compound, symmetry, case, functional, remark, result
monoclinic magnesium ultraphosphate, P21/c, electron carriers, HSE06 + SOC, -, thermopower S with 1e+18 carriers/cm³ at 600 K -507 uV/K; thermopower S with 1e+19 carriers/cm³ at 600 K -311 uV/K; thermopower S with 1e+20 carriers/cm³ at 600 K -133 uV/K
hexagonal W3MoS8 (tungsten molybdenum sulfide), P-6m2, electron carriers, r2SCAN + SOC, "The undoped crystal's own electrons and holes change the coefficient by 10 μV/K or more up to 10¹⁸ per cm³ at 900 K, and the second set's often at heavier doping and lower temperature too. Those values hang on the gap, and on giving electrons and holes the same relaxation time. r2SCAN usually makes a gap too narrow. HSE06 gives these bands a gap of 1.29 eV", thermopower S with 1e+18 carriers/cm³ at 600 K -628 uV/K; thermopower S with 1e+19 carriers/cm³ at 600 K -431 uV/K; thermopower S with 1e+20 carriers/cm³ at 600 K -247 uV/K
half-Heusler TiRhSb, -, positive charge carriers (holes), HSE06 + SOC, -, thermopower S with 1e+18 carriers/cm³ at 600 K 699 uV/K; thermopower S with 1e+19 carriers/cm³ at 600 K 501 uV/K; thermopower S with 1e+20 carriers/cm³ at 600 K 307 uV/K; thermopower S with 1e+21 carriers/cm³ at 600 K 138 uV/K
trigonal Ge5As2Te8, P-3m1, positive charge carriers (holes), HSE06 + SOC, -, thermopower S with 1e+18 carriers/cm³ at 600 K 154 uV/K; thermopower S with 1e+19 carriers/cm³ at 600 K 222 uV/K; thermopower S with 1e+20 carriers/cm³ at 600 K 180 uV/K